DFT results

crystal & space group & system & theory & result \\
\hline
MgAg2ZrSe4 & I-4 & - & PBEsol & Debye temperature from elastic wave velocities 147.7 K \\
intermetallic FePt2Ni & I4/mmm & - & PET-OMat-S (machine-learned potential) & formation enthalpy -0.2 eV per atom \\
potassium calcium zirconium selenide (K2CaZrSe4) & P2/m & - & PET-MAD-S 1.6 (machine-learned potential) & lowest optical-branch frequency at the BZ center (negative for an imaginary mode) 49.25 cm-1 \\
Pt5Zn3 & Pbam & on the lattice of Pt5Al3 & r2SCAN & density of states N(E) averaged over approximately EF ± 0.4 eV 0.493 states/eV per atom; GH 69.25 GPa; Young's modulus (Voigt–Reuss–Hill average) 187.2 GPa; Poisson's ratio νH in the Hill approximation 0.352; isotropic aggregate VP 4.254 km s⁻¹; polycrystalline transverse sound velocity 2.034 km s⁻¹ \\